DFT results

Crystal; Case; Functional; Remark; log10 θ_mol,eq (fractional, non-reactive) at 250 °C
methylated a-SiO2 slab modeling SiOCH, bearing 2.8 Si-CH3 groups and 1.4 OH groups per nm²; phenol adsorbed, 1.45 nm² cell, gas at 10 Pa; transition-state theory on optB88-vdW//r2SCAN+rVV10; "not checked against measurements; one patch of a glass that a learned potential made; the slab may have a lower form"; -4.3